DFT results

r2SCAN gives monoclinic ordered Ba0.5Ca0.5SnSb2 [Pm] a D_calc of 5.53 g/cm^3, a formation energy with respect to competing phases of 56 meV/atom, an atomization energy per atom of 3.18 eV atom⁻¹ and a N(EF) of 0.19 per eV per atom.

r2SCAN gives orthorhombic Cu1 Rh1 Ta1 [Pnma] a D_calc of 13.23 g/cm^3, a formation energy with respect to competing phases of 6 meV/atom, an atomization energy per atom of 6.12 eV atom⁻¹ and a N(EF) of 0.29 per eV per atom.

r2SCAN predicts that rhombohedral Co4 Pt3 Sb1 [R-3m] has a D_calc of 13.87 g/cm^3, a formation energy with respect to competing phases of 232 meV/atom, an atomization energy per atom of 4.78 eV atom⁻¹ and a N(EF) of 0.48 per eV per atom.

r2SCAN predicts that orthorhombic Au3 Bi2 Cs3 [Cmcm] has a D_calc of 6.87 g/cm^3, a formation energy with respect to competing phases of -23 meV/atom and an atomization energy per atom of 2.58 eV atom⁻¹.

r2SCAN+rVV10 predicts that hexagonal As3 Cr2 Y1 [P6_3/mcm] has a D_calc of 5.97 g/cm^3, a formation energy with respect to competing phases of 169 meV/atom, an atomization energy per atom of 4.22 eV atom⁻¹ and a N(EF) of 0.14 per eV per atom.

r2SCAN gives monoclinic As1 Cu1 F7 Sr1 [P2_1/c] a D_calc of 3.63 g/cm^3, a formation energy with respect to competing phases of 43 meV/atom and an atomization energy per atom of 4.17 eV atom⁻¹.

r2SCAN predicts that tetragonal Ir5 Sc2 Ta3 [P4/mmm] has a D_calc of 16.40 g/cm^3, a formation energy with respect to competing phases of 78 meV/atom, an atomization energy per atom of 7.52 eV atom⁻¹ and a N(EF) of 0.62 per eV per atom.

r2SCAN+rVV10 gives orthorhombic Be1 F1 N1 O3 [I2_12_12_1] a D_calc of 1.64 g/cm^3, a formation energy with respect to competing phases of 14 meV/atom and an atomization energy per atom of 4.52 eV atom⁻¹.

r2SCAN gives AlB8 [P-1] a D_calc of 2.64 g/cm^3, a formation energy with respect to competing phases of 6 meV/atom, an atomization energy per atom of 5.94 eV atom⁻¹ and a N(EF) of 0.04 per eV per atom.

In experiments on O1 S1 Sn1 (phase not stated), the density is 5.31 g/cm³ (experimental, not X-ray). r2SCAN+rVV10 predicts that rhombohedral O1 S1 Sn1 [R-3m] has a D_calc of 5.42 g/cm^3, a formation energy with respect to competing phases of 168 meV/atom and an atomization energy per atom of 4.20 eV atom⁻¹.

r2SCAN+rVV10 gives hexagonal As4 Hf3 La1 [P6_3/mmc] a D_calc of 9.30 g/cm^3, a formation energy with respect to competing phases of 70 meV/atom, an atomization energy per atom of 5.84 eV atom⁻¹ and a N(EF) of 0.33 per eV per atom.

r2SCAN predicts that monoclinic Al3 Mo1 O10 Si2 [Pm] has a D_calc of 3.69 g/cm^3, a formation energy with respect to competing phases of 49 meV/atom and an atomization energy per atom of 6.32 eV atom⁻¹.

r2SCAN+U+rVV10 predicts that monoclinic Bi2 Hf1 Ni1 O6 [P2_1/c] has a D_calc of 9.45 g/cm^3 and a formation energy with respect to competing phases of 74 meV/atom.

r2SCAN+rVV10 predicts that orthorhombic Cu1 O6 W2 [Immm] has a D_calc of 8.55 g/cm^3, a formation energy with respect to competing phases of 84 meV/atom, an atomization energy per atom of 6.21 eV atom⁻¹ and a N(EF) of 0.19 per eV per atom.

r2SCAN gives TiNiP [Pnma] a D_calc of 6.19 g/cm^3, a formation energy with respect to competing phases of -111 meV/atom, an atomization energy per atom of 5.37 eV atom⁻¹ and a N(EF) of 0.62 per eV per atom.

r2SCAN predicts that rhombohedral B4 In3 [R-3m] has a D_calc of 5.69 g/cm^3, a formation energy with respect to competing phases of 244 meV/atom, an atomization energy per atom of 4.32 eV atom⁻¹ and a N(EF) of 0.26 per eV per atom.

r2SCAN+U gives Cu3VO4 [I-42m] a D_calc of 5.52 g/cm^3.

r2SCAN predicts that orthorhombic Co1 Si2 Ta1 [Pnma] has a D_calc of 9.60 g/cm^3, a formation energy with respect to competing phases of 35 meV/atom, an atomization energy per atom of 6.03 eV atom⁻¹ and a N(EF) of 0.44 per eV per atom.

PBEsol gives Lu2FeCoC2 [Pmmm] a D_calc of 9.76 g/cm^3, a formation energy with respect to competing phases of 17 meV/atom and a N(EF) of 0.86 per eV per atom.

Experiment gives FeOF (rutile, P42/mnm) a density of 4.56 g/cm³ (X-ray density, X-ray cell). r2SCAN+U gives FeOF [P63/mmc] a D_calc of 4.08 g/cm^3 and a formation energy with respect to competing phases of 94 meV/atom.

r2SCAN+rVV10 gives TiSn3O5 [P21/c] a D_calc of 5.68 g/cm^3, a formation energy with respect to competing phases of 54 meV/atom and an atomization energy per atom of 5.33 eV atom⁻¹.

r2SCAN+rVV10 gives triclinic Cr4 P3 Sb2 [P-1] a D_calc of 5.72 g/cm^3, a formation energy with respect to competing phases of 61 meV/atom, an atomization energy per atom of 3.83 eV atom⁻¹ and a N(EF) of 0.39 per eV per atom.

r2SCAN gives Li2RuNbO6 [R3] a D_calc of 4.96 g/cm^3, a formation energy with respect to competing phases of 29 meV/atom and an atomization energy per atom of 5.40 eV atom⁻¹.

r2SCAN+U gives orthorhombic B1 Mn1 Mo1 O4 [Pnma] a D_calc of 5.19 g/cm^3 and a formation energy with respect to competing phases of 49 meV/atom.